{"formula": "wurtzite-structure Al0.75Sc0.25N with 16.7% of its cation sites occupied by La", "case": "(0001) film at +1% biaxial strain, one quasi-random Al28Sc12La8N48 cell, lowest unconstrained path found for polarization reversal in 48 formula units", "xc": "DFT-LDA", "remark": "not checked against measurements", "activation barrier for ferroelectric switching [meV per formula unit]": 31.0}
{"formula": "an isolated pair of neutral Ne and Xe atoms", "case": "lowest electronic state found, relative to the separate atoms", "xc": "scalar-relativistic ωB97M-V", "remark": "the same calculation in r2SCAN missed its lab check on noble gases' repulsion below 80 eV", "two-body interaction energy at 1.8 Å separation [eV]": 6.324, "two-body interaction energy at 2 Å separation [eV]": 3.318, "two-body interaction energy at 2.2 Å separation [eV]": 1.684, "two-body interaction energy at 2.4 Å separation [eV]": 0.825, "two-body interaction energy at 2.6 Å separation [eV]": 0.388, "two-body interaction energy at 2.8 Å separation [eV]": 0.171}